r²SCAN+rVV10 predicts that the reaction W-O + HF → W-F + H-O of one molecule with one W-O bond in glassy WO3 (at one 1.93 Å bond picked as typical, with the attacked W bonded to 6 O, and the leaving O to 2 W at an angle of 109° to the bond) (remark: barely checked against measurements; a learned potential made the glass; its cells are open ones, with large voids; probably about 0.2 eV too low, to judge by coupled cluster on molecules; the search is unsure in glasses with a metal; the attacked bond doesn't fully break) has a saddle-point energy (isolated molecule + pristine glass taken as zero) of 0.34 eV and an activation energy relative to the molecule's lowest-energy state next to the bond of 0.82 eV.
r²SCAN gives an O atom (bonded to 2 In and 1 Ga; 2.63 Å from the defect) at an O vacancy (charge +2; the missing O was bonded to 1 In and 2 Ga; nearest metals Ga at 1.8 Å, In at 2.1 Å, Ga at 2.6 Å, Ga at 3.2 Å and In at 3.3 Å) in amorphous InGaO_x (In/Ga = 1/2) (remark: not checked against measurements; a learned potential made the glass; includes a lasting rearrangement of the glass; without the cell's charged background, about 0.2 eV higher per unit of positive charge; with the core hole its sign may differ) an initial-state O 1s binding energy relative to the average for oxygen in the defect-free film of -0.05 eV and an initial-state contribution to the O 1s binding energy shift, referenced to the same atom with no defect present of 0.24 eV.
HISS gives an N dangling bond (backed by three Ga) near the interface of Si3N4 on GaN(1-100) (1.1 Å into the GaN from interface 2, Fermi level at the VBM of GaN, against H2 molecules) (remark: one site in one model; not checked against measurements) a defect formation energy at charge 0, measured from the H-passivated configuration of the site of 2.48 eV and a defect formation energy at charge -1, measured from the H-passivated configuration of the site of 4.51 eV.
DLPNO-CCSD(T)/CBS//B3LYP-D4 plus ωB97M-V/SMD solvation gives the Si-N cleavage reaction in the SiN_x wet etch by aqueous HF (model cluster Si(NH2)2(OH)-NHSiH3) (1 further explicit water, etchant at 1 mol/L, associative path) (remark: this method missed its lab check) a free energy of the product complex with respect to the isolated reactants at 25 °C of -76.2 kJ mol⁻¹.
HSE predicts that a regular O atom near the interface of SiO2 on Si0.75Ge0.25(001) strained to Si (0.3 Å into the Si0.75Ge0.25 from interface 1, total charge +1, reaction: H in a bond of the channel → H on the interface's O) (remark: one path at one site in one model; more than one step, with one saddle converged; not checked against measurements) has an ETS − EIS of 1.70 eV and an activation energy of the reverse reaction of 1.53 eV.
HSE06-D3//r²SCAN+rVV10 predicts that dicobalt hexacarbonyl tert-butylacetylene adsorbed on bare GaN(10-10) (coverage 0.55 per nm², reacted: 1 of its Co on 1 Ga, 2 of its C on 1 N, 3 of its O on 1 Ga, rearranged, and in the adsorbate 1 C-C and 1 Co-C bonds formed) (remark: not checked against measurements; other products may be lower) has a reaction energy for chemisorption from the gas, with reaction at the surface (negative = exothermic) of -5.21 eV.
HSE predicts that a scandium substitutional on aluminum neighboring an aluminum-site vacancy in AlN (charge -2, spin 1/2, about C1 symmetry, nucleus: N with 3 Al at 1.87 to 1.89 Å, with the most spin) has a p-projected spin magnetization within the atom's PAW sphere of 0.519 electrons.
ωB97X-D3(BJ) gives gaseous Cr(C6H6)(CO)2 (name: (benzene)dicarbonylchromium) (remark: a ground state's spin is unsure) a minimum center–ligand bond length r(Cr–C) of 1.898 angstrom, a longest Cr–C distance from the central atom to a ligand of 2.215 angstrom, a C–Cr–C angle of 98 degrees and a C-Cr-C6H6 angle of 131 degrees.
r²SCAN predicts that a Ga atom (bonded to 4 O; 2.79 Å from the defect) at an O vacancy with one H 4.2 Å away (charge -1; as H on metal; the missing O was bonded to 2 In and 1 Zn; the metals nearest to the vacant site are In at 1.6 Å, In at 1.8 Å, Zn at 2.2 Å, Zn at 2.6 Å and In at 3.4 Å) in amorphous InGaZnO4 of low density (5.24 g/cm³) (remark: such values missed their lab check; a learned potential made the glass; metals trap two of the electrons, and in HSE06 such forms are almost never as stable as charge +1) has a C_Q(⁷¹Ga) of 20.5 MHz and an electric field gradient asymmetry parameter of 0.67.
LAK on r²SCAN geometries gives a Ga atom (bonded to 4 O; 2.81 Å from the defect) at interstitial H (charge -1; as a hydroxyl; nearest metals Zn at 2.4 Å, Zn at 2.5 Å, Ga at 2.6 Å, Ga at 2.8 Å and Zn at 3.0 Å) in amorphous GaZnO_x (Ga/Zn = 1/1) (remark: such values missed their lab check; a learned potential made the glass; metals trap two of the electrons; includes a lasting rearrangement of the glass) a C_Q(⁷¹Ga) of 6.4 MHz.
r²SCAN ΔSCF on r²SCAN+rVV10 geometries predicts that an F atom (bonded to S; one of 5 alike) of intact adsorbed SF6 on bare m-HfO2(001) surface (coverage 0.95 per nm²) (remark: its lab check passed, but had no case like this; the surface is metastable, as it has a lower form; less sure, as electrons probably drifted into a level that the hole pulls down) has a F 1s BE (vs. E_vac of the adsorbate-free surface, one-point calibration to experiment) of 694.54 eV.
optB86b-vdW on r²SCAN geometries gives V migration by the interstitial mechanism in NiSi2 (Fm-3m) (remark: not checked against measurements; a lower path may be missing) a 3D migration barrier of 5.24 eV and a solution energy at the highest saddle point, relative to bulk V of 4.70 eV.
r²SCAN+rVV10 predicts that the reaction O-H* + SiMe(NMe2)3 → O-SiMe(NMe2)2* + HNMe2 (first ligand exchange) on α-cristobalite SiO2(101) slab with 4.9 single Si–OH groups per square nanometer of surface (1.63 nm² cell) has a ΔZPE‡ relative to the adsorbed pre-reaction complex of 0.10 eV, a ZPE correction to the TS energy (relative to separated reactants) of 0.12 eV, a ΔZPE_ads (pre-reaction state) of 0.02 eV and a change in zero-point energy from isolated reactants to isolated products of 0.01 eV.
RPBE predicts that an O dangling bond (backed by two Hf) near the interface of amorphous HfO2 on monolayer MoS2 (1.5 Å into the amorphous HfO2 from interface 2, total charge 0, reaction: O-H + H′2 → O-H′ + HH′) (remark: one path at one site in one model; may include a change elsewhere in the stack; not checked against measurements) has an ETS − EIS of 1.84 eV, an activation energy of the reverse reaction of 1.52 eV and an energy difference between final and initial states, E_f − Ei of 0.32 eV.
r²SCAN+rVV10//rev-vdW-DF2 gives Al(CH3)2ClI(ads) → Al(CH3)2I(ads) + Cl(ads) on Al/Cu-terminated θ-CuAl2(101) (remark: this method puts whole depositions too far uphill; an adsorbate has partly split) a reaction energy relative to isolated adsorbed species, without coadsorbate interactions of -0.36 eV.
PBEsol on r²SCAN geometries predicts that interstitial O (1.1 Å outside the electrode's outer plane; nearest its centre are O at 0.0 Å, Al at 1.9 Å and Mo at 2.1 Å) in a stack of amorphous Al2O3 between Mo(110) electrodes with 6.2 more O per nm² (remark: atoms' shifts narrowly missed their lab check; one small model of the interface; the stack has a lower, rebuilt form) has a defect-induced Al 2p BE shift in the initial-state approximation (one atom, 3.5 Å from the defect center) of -0.19 eV, a defect-induced Mo 3d BE shift in the initial-state approximation (one atom, 3.6 Å from the defect center) of 0.02 eV and a defect-induced initial-state Al 2p binding-energy shift averaged over 2 atoms 3.7 Å from the defect center of -0.06 eV.
PBEsol (partly with r²SCAN force constants) + T-matrix and Boltzmann transport predicts that a rhenium substitutional on magnesium in MgO (charge +2, 3 unpaired electrons, no free-carrier scattering, 1e20 defects/cm³) (remark: the same calculation in r2SCAN missed its lab check on dopants that give free carriers; the defect's scattering is probably a little low; leaves out scattering by the defect's spin or reorientation) has an average phonon-defect scattering rate at 2 THz of 6.4 ns⁻¹, an average phonon-defect scattering rate at 3 THz of 75 ns⁻¹, an average phonon-defect scattering rate at 4 THz of 420 ns⁻¹, an average phonon-defect scattering rate at 6 THz of 120 ns⁻¹, an average phonon-defect scattering rate at 8 THz of 83 ns⁻¹ and an average phonon-defect scattering rate at 12 THz of 190 ns⁻¹.
PBEsol (partly with r²SCAN force constants) + T-matrix and Boltzmann transport predicts that W on Ge's site in rutile GeO2 (P42/mnm) (charge +2, no free-carrier scattering, 1e20 defects/cm³, averaged over directions) (remark: the same calculation in r2SCAN missed its lab check on dopants that give free carriers; rough, as a distortion around the defect is nearly unstable) has a lattice thermal conductivity at 300 K with defect scattering from the mass difference only of 35.0 W/m-K.
r²SCAN+rVV10 predicts that the etch step ClF3(g) → ClF (near the surface, with no covalent bond to it) + 2 F (each on 1 Ti), with the surface's O-O formed, and Ti-O parted (ClF3 breaking its Cl-F bond) on bare anatase TiO2(001) (1.28 nm² cell) (remark: other bonds change too; the surface is metastable, as it has a lower form) has a ZPE correction to the reaction energy (separated reactants → product) of 0.01 eV.
r²SCAN ΔSCF on r²SCAN+rVV10 geometries predicts that a surface Al atom (bonded to 3 O, and to N of the adsorbate; 0.4 Å above the adsorbate-free surface's top heavy atom) beside intact adsorbed NH on bare (0001) surface of α-Al2O3 (coverage 0.73 per nm²) has an aluminum 2p3/2 core-electron binding energy shift (ΔCEBE) from the same level in the substrate of -0.04 eV, an initial-state contribution to the Al 2p3/2 core-level shift relative to the substrate peak of -0.43 eV and an Al 2p3/2 XPS shift due to final-state effects, measured from the substrate's own peak of 0.39 eV.
optB88-vdW//rev-vdW-DF2 gives the reaction Ru(dmpd)2* + H* → Ru(dmpd)* + Hdmpd* on Ru(0001) precovered with 5.0 H per nm² (1.59 nm² cell, Hdmpd: 2,4-dimethyl-1,3-pentadiene, dmpd: 2,4-dimethylpentadienyl) (remark: the same calculation in rev-vdW-DF2 missed its lab check on clean surfaces' barriers; the search may have missed a lower arrangement of the layer; the clean surface's value is doubtful; the clean surface was searched harder than the layer; only an estimate, as no saddle converged; the clean surface's cell may differ in width) a transition-state destabilisation relative to the clean surface, both energies referenced to the gas (positive = less stable) of 0.23 eV.
r²SCAN+rVV10 on rev-vdW-DF2 geometries gives an ordered monolayer of the phosphonic acid C11H23O3P (R-PO(OH)2 → RPO3H* + ½ H2, R = undec-10-enyl) on bare NiAl(110) (3.46 molecules per nm², 2 per cell) (remark: this kind of calculation missed its lab check; such changes were mostly too negative) a work function difference (coated minus uncoated) of -1.53 eV.
r²SCAN gives an O atom (bonded to 2 Ga and 1 Zn; 3.05 Å from the defect) at an O vacancy holding one H (charge +1; as H on metal; the missing O was bonded to 2 Ga and 2 Zn; nearest metals Zn at 1.9 Å, Ga at 1.9 Å, Zn at 2.4 Å, Ga at 2.4 Å and Zn at 3.4 Å) in amorphous Ga-Zn oxide (Ga:Zn = 2:1) (remark: such values missed their lab check; a learned potential made the glass) a ¹⁷O quadrupolar coupling constant C_Q of 5.26 MHz and an electric field gradient asymmetry parameter of 0.69.
r²SCAN gives Os migration by the vacancy mechanism in TaSi2 (P6222) (on Ta's site, paired with a vacancy of Ta) a Bader charge of Os in the lowest-energy configuration of -1.09 e, a magnetic moment of Os in the lowest-energy state of 0 μ_B, a relaxation volume in the lowest-energy state of -10.3 Å3, a nearest osmium-silicon separation in the lowest-energy state of 2.55 angstrom and a nearest osmium-tantalum separation in the lowest-energy state of 3.21 angstrom.
HSE06 on r²SCAN geometries gives an O atom (bonded to 2 In and 2 Zn; 4.00 Å from the defect) at interstitial H (charge -1; as a hydroxyl; nearest metals Zn at 2.5 Å, Zn at 2.6 Å, Zn at 2.7 Å, Zn at 2.8 Å and Zn at 2.9 Å) in amorphous InZnO_x (In/Zn = 1/2) (remark: such values missed their lab check; a learned potential made the glass; it may ionize in a larger cell; metals trap two of the electrons, and in HSE06 such forms are almost never as stable as charge +1; includes a lasting rearrangement of the glass) a ¹⁷O quadrupolar coupling constant C_Q of -3.13 MHz.
PBEsol on HSE06 geometries gives interstitial H (charge +1; 4.0 Å into the amorphous HfO2 from the interface; nearest its centre are H at 0.0 Å, O at 1.0 Å and O at 2.0 Å) in a stack of HfO2 on SiO2 (both amorphous) (remark: atoms' shifts narrowly missed their lab check; one small model of the interface; includes a wider rearrangement of the stack) a defect-induced O 1s BE shift in the initial-state approximation (one atom, 1.0 Å from the defect center) of 1.47 eV, a defect-induced O 1s BE shift in the initial-state approximation (one atom, 2.0 Å from the defect center) of 0.37 eV, a defect-induced O 1s BE shift in the initial-state approximation (one atom, 2.5 Å from the defect center) of -0.04 eV, a defect-induced chemical shift of the oxygen 1s binding energy (initial state, one atom, lower-valued of 2 environments at 2.7 Å from the defect centre) of 0.09 eV, an initial-state O 1s BE shift due to the defect for the atom with the higher of 2 distinct values 2.7 Å from its center of 0.23 eV and a defect-induced Hf 4f BE shift in the initial-state approximation (one atom, 2.7 Å from the defect center) of 0.40 eV.
optB88-vdW on rev-vdW-DF2 geometries gives an ordered monolayer of the sulfonic acid C6H6O3S (R-SO3H → RSO3* + ½ H2, R = phenyl) on pristine Al(111) (4.84 molecules per nm², 2 per cell) (remark: not checked against measurements; noisy by about 0.05 eV) a work function of the bare surface of 4.21 eV.
harmonic transition-state theory on optB88-vdW//rev-vdW-DF2 predicts that CH2C(O)CHCC* + O* → CHC(O)CHCC* + OH* on Rh(100) (remark: the same calculation in rev-vdW-DF2 missed its lab check on barriers; the barrier may be too low, as DFT didn't follow the whole path) has a base-10 logarithm of the per-site forward rate constant in s⁻¹ at 200 °C and unit coverages of -2.2, a base-10 logarithm of the per-site forward rate constant in s⁻¹ at 300 °C and unit coverages of 0.3, a base-10 logarithm of the per-site forward rate constant in s⁻¹ at 400 °C and unit coverages of 2.0 and a common logarithm of the rate constant of the back reaction in s⁻¹ per site, at 300 °C and unit coverages of 3.8.
rev-vdW-DF2 predicts that the reaction Ti(CH3NCH2)(N(CH3)2)2(Cp)* → Ti(N(CH3)2)2(Cp)* + CH3NCH2* on Si-terminated TiSi(210) (axes b < c < a) (remark: this method missed its lab check; the barrier may be too low, as DFT didn't follow the whole path) has an activation barrier relative to the adsorbed reactant of 0.17 eV.
optB88-vdW//rev-vdW-DF2 predicts that the reaction 5 Ti(CH3CH(CH3)O)4(g) + 6 SiH3Cl(g) → Ti5Si3(s) + 20 CH3C(CH3)O(g) + 3 SiH2Cl2(g) + 16 H2(g) (remark: this method missed its lab check, putting depositions too far uphill) has a ΔE_rxn (electronic) of 30.73 eV, a ΔrG at 200 °C, pi = 1 bar for every gas of 7.00 eV, a ΔrG at 300 °C, pi = 1 bar for every gas of 2.83 eV and a ΔrG at 400 °C, pi = 1 bar for every gas of -1.35 eV.
DD-RSH-CAM gives a cadmium substitutional on gallium in AlGa7As8 (F-43m) (an ordered alloy, on the 24g site with 4 As neighbours at a mean 2.46 Å) (remark: this method missed its lab check) a max. stable charge state q of 0.00 e and a lower limit of the stable charge states of -1 e.
r²SCAN+rVV10 predicts that the band of the S-H stretch of weakly hydrogen-bonded SH2 bonded to Zn (the higher in wavenumber of 2 such; one mode per cell) at the reacting site before the step S-H* + MoO2Cl2 → S-MoO2Cl* + HCl on sphalerite-type ZnS(110) with a 2:1 mix of molecular and dissociated (SH + H) H2S, totaling one molecule per surface Zn (1.2 nm² cell) has an average bond length for the stretching mode of 1.364 angstrom, a Cartesian interatomic force constant along the bond of 20.9 eV/Å² and a hydrogen-bonded H···S separation of 2.40 angstrom.